Computed values

When monoclinic BiSb3S3Te3 (Cm) is calculated with LDA, the average electron effective mass is 0.20 m_0.
We ran optB88-vdW on orthorhombic ordered Sc0.5Al0.25In0.25N (Cmmm) and found that its average electron effective mass is 0.27 m_0.
We ran GLLB-SC on a two-dimensional (2D) nanosheet of monoclinic ordered W0.5Mo0.5Te2 (C2/m) (3 ML) (remark: doubtful) and found that its average electron effective mass is 0.49 m_0.
We ran PBE+D3(BJ) on a two-dimensional (2D) nanosheet of rhombohedral BiSbSeTe2 (R3m) (layer number N = 1) and found that its average electron effective mass is 0.10 m_0.
We ran PBE on tetragonal BiSi2NbO8 (I-4m2) and found that its average electron effective mass is 1.41 m_0.
When monoclinic ordered Sn0.5Si0.5Ge2N4 (C2/m) is calculated with RPBE, the average electron effective mass is 0.21 m_0.
We ran MS2 on hexagonal GaS (P63mc) and found that its average electron effective mass is 0.54 m_0.
When trigonal Ge3SSeTe (P3m1) is calculated with rev-vdW-DF2, the average electron effective mass is 0.33 m_0.
We ran MS2 on tetragonal Rb2CdI4 (I4/mmm) and found that its average electron effective mass is 0.51 m_0.
When a sheet of Sn3GeS8 (P2/m) (1 layer) is calculated with PBE+D3(BJ), the average electron effective mass is 0.40 m_0.
When monoclinic Sn2ZnO3 (C2/m) is calculated with PBEsol, the average electron effective mass is 0.43 m_0.
When monoclinic La2YAlO6 (P21) is calculated with RPBE, the average electron effective mass is 0.62 m_0.
When cubic ordered K0.25Rb0.75NaTe (P-43m) is calculated with r2SCAN, the average electron effective mass is 0.28 m_0.
We ran mBJ on orthorhombic ordered AlTa0.75Nb0.25O4 (Immm) and found that its average electron effective mass is 1.42 m_0.
When zincblende MgTe is calculated with PBE, the average electron effective mass is 0.17 m_0.
When monoclinic ordered Al0.5In0.25Ga0.25Te0.375Se0.625 (Pm) is calculated with r2SCAN+D3(BJ) (remark: doubtful), the average electron effective mass is 0.25 m_0.